Calculated properties

Formula, Symmetry, System, Functional, Remark, Ionization energy [eV]
As2Br2HfTi, "Pm, No. 6", "2D form, 1 layer", PBE+D3(BJ), doubtful, 5.0